Crystal & Space group & Case & Method & Remark & Result \\
\hline
wurtzite boron phosphide & P6$_3$mc & ε_[11$\bar{2}$0] = +1%, uniaxial & r2SCAN meta-GGA & - & energy relative to the unstrained structure 1.444 meV per atom; uniaxial stress (tension positive) 4.107 GPa \\
wurtzite cadmium selenide & - & under biaxial strain of -0.5% in the (11$\bar{2}$0) plane & r2SCAN meta-GGA & - & energy relative to the unstrained structure 0.384 meV per atom; mean biaxial stress (tension positive) -0.334 GPa \\
wurtz-kesterite Ag$_2$ZnSiS$_4$ & - & ε_[001] = -2%, uniaxial & DFT-LDA & - & energy relative to the unstrained structure 1.330 meV per atom; uniaxial stress (tension positive) -1.046 GPa \\
Ni2Co3Pd & P-6m2 & -1.5% biaxial strain in the (11-20) plane, other dimensions held & EAM (force field) & - & energy relative to the unstrained structure 6.564 meV per atom; mean biaxial stress (tension positive) -6.131 GPa \\
AuInTe$_4$ & C2/m & under biaxial strain of +3% in the (001) plane & PET-OMat-S (machine-learned potential) & doubtful: the cell's symmetry or starting geometry may have kept it from a lower structure & energy relative to the unstrained structure 44.69 meV per atom; mean biaxial stress (tension positive) 2.278 GPa \\
Mg$_5$SSe$_4$ & I4/mmm & under biaxial strain of -1.5% in the (001) plane & PET-OMat-S (machine-learned potential) & - & energy relative to the unstrained structure 3.976 meV per atom; mean biaxial stress (tension positive) -2.161 GPa \\
Al4NPAs2 & P-42m & +2% biaxial strain in the (001) plane, other dimensions held & PET-MAD-S 1.6 (machine-learned potential) & - & energy relative to the unstrained structure 9.527 meV per atom; mean biaxial stress (tension positive) 3.957 GPa \\
MnCo$_2$Sn & Fm$\bar{3}$m & ε_[110] = +1.5%, uniaxial & SevenNet-l3i5 (machine-learned potential) & - & energy relative to the unstrained structure 0.670 meV per atom; uniaxial stress (tension positive) 1.130 GPa \\